DFT results

Within rVV10, a neutral Sn antisite on the Pt site in SnPt2S2Se4 in C2/m (simulation box of 27 atoms) (remark: doubtful: the average over energy may be far from the value at the Fermi level itself, and can even change the other way) is found to have an average DOS within approximately ±0.4 eV of the Fermi level of 0.161 states/eV per atom. Within DFT (r2SCAN), Pb incorporated on the Al sublattice in triiron aluminide (Fe3Al) in Fm-3m (with 12.5% lead) is found to have an average DOS within approximately ±0.4 eV of the Fermi level of 0.749 states/eV per atom, a spin polarisation near the Fermi level of -53.84 %, a total spin moment per cell of 59.62 μ_B and a largest local magnetic moment (spin contribution) of 2.697 μ_B. Within DFT-LDA, Hf2ZrC2N in P3m1 is found to have an average DOS within approximately ±0.4 eV of the Fermi level of 0.172 states/eV per atom. Within r2SCAN+SOC, ScRhAu2 in P4/mmm is found to have an average DOS within approximately ±0.4 eV of the Fermi level of 0.170 states/eV per atom. Within DFT-LDA, Ta5Nb2MoC8 in C2/m is found to have an average DOS within approximately ±0.4 eV of the Fermi level of 0.340 states/eV per atom. Sn incorporated on the In sublattice (site 1 of 2) in Pd12CuIn3 in P4/mmm (substitution level 1/6) was studied in DFT (PBEsol), where its average DOS within approximately ±0.4 eV of the Fermi level equals 0.772 states/eV per atom. Within DFT (PBEsol), Br substituting for O in IrO2 in Pa-3 (12.5% Br) is found to have an average DOS within approximately ±0.4 eV of the Fermi level of 0.626 states/eV per atom. Within hybrid DFT (HSE06), GeSb3 in R-3m is found to have an average DOS within approximately ±0.4 eV of the Fermi level of 0.339 states/eV per atom, an elastic tensor component C11 of 89.52 GPa, an elastic tensor component C12 of 38.67 GPa, an elastic tensor component C13 of 18.99 GPa, an elastic tensor component C33 of 27.39 GPa and an elastic tensor component C44 of -4.45 GPa. Within DFT (r2SCAN), a neutral missing Pd atom (site 2 of 5) in ZrPd14Au in P4/mmm (simulation box of 32 atoms) is found to have an average DOS within approximately ±0.4 eV of the Fermi level of 1.107 states/eV per atom. Pd3AgCu2 in P-3m1 was studied in DFT (PBEsol), where its average DOS within approximately ±0.4 eV of the Fermi level equals 0.549 states/eV per atom. A neutral Pd antisite on the Ge site in Ca3PdIn3Ge2 in P31m (simulation box of 27 atoms) was studied in SOGGA, where its average DOS within approximately ±0.4 eV of the Fermi level equals 0.373 states/eV per atom. Within hybrid DFT (HSE06), Ba2Ti2O5 in P4/mmm is found to have an average DOS within approximately ±0.4 eV of the Fermi level of 0.281 states/eV per atom. Ti5TaSb2 in P-4m2 was studied in DFT (PBEsol), where its average DOS within approximately ±0.4 eV of the Fermi level equals 1.358 states/eV per atom. Within HSEsol, Nb2VMo in Fm-3m is found to have an average DOS within approximately ±0.4 eV of the Fermi level of 1.025 states/eV per atom. Within DFT (PBEsol), TiCuAl2 in Cm is found to have an average DOS within approximately ±0.4 eV of the Fermi level of 0.640 states/eV per atom. AcMnOTe2 in C2/m was studied in DFT (r2SCAN) (remark: not the ground state), where its average DOS within approximately ±0.4 eV of the Fermi level equals 0.255 states/eV per atom, its spin polarisation near the Fermi level equals 70.51 % and its largest local magnetic moment (spin contribution) equals 4.090 μ_B. Within DFT (r2SCAN), Ba5Ag3 in Fmmm is found to have an average DOS within approximately ±0.4 eV of the Fermi level of 0.977 states/eV per atom. Within DFT (PBEsol), Zn incorporated on the Cu sublattice (site 1 of 3) in Cu3Mo2O9 in P-1 (substitution level 1/6) is found to have an average DOS within approximately ±0.4 eV of the Fermi level of 0.178 states/eV per atom, a spin polarisation near the Fermi level of -1.72 %, a total spin moment per cell of 4.971 μ_B and a largest local magnetic moment (spin contribution) of 0.606 μ_B. B substituting for S (site 1 of 2) in Sc8P3S4O in R-3m (1 in 8) was studied in DFT (PBEsol), where its average DOS within approximately ±0.4 eV of the Fermi level equals 0.349 states/eV per atom. A substitutional Y dopant in tantalum (Ta) in Im-3m (with 6.25% yttrium) was studied in DFT (r2SCAN), where its average DOS within approximately ±0.4 eV of the Fermi level equals 1.278 states/eV per atom. Within DFT (PBEsol), Ta incorporated on the W sublattice (site 2 of 2) in W2Mo7Pt3 in Pm (substitution level 1/4) is found to have an average DOS within approximately ±0.4 eV of the Fermi level of 0.852 states/eV per atom. Pd5PtGe3 in Amm2 was studied in r2SCAN+SOC, where its average DOS within approximately ±0.4 eV of the Fermi level equals 0.233 states/eV per atom and its mixing energy relative to Pt2Ge and Pd2Ge in the P-62m structure equals -22.92 meV/atom. Within AM05, Au3SnBi2 in Fmmm is found to have an average DOS within approximately ±0.4 eV of the Fermi level of 0.452 states/eV per atom. Within WC, a neutral N interstitial defect in AgAl2Te4 in P-42m (simulation box of 28 atoms) is found to have an average DOS within approximately ±0.4 eV of the Fermi level of 0.375 states/eV per atom.